- CoNiCu (space group Imm2, #44): DFT-PBEsol total magnetic moment per atom 0.8 Bohr magnetons per atom